Simulation summary

When CdBe4Se5 [I-4m2] is calculated with PET-OMat-S (machine-learned potential), the enthalpy of formation is -0.72 eV per atom.

We ran DFT (PBE) on a sheet of MoTe2 and found that its enthalpy of formation is -0.19 eV per atom.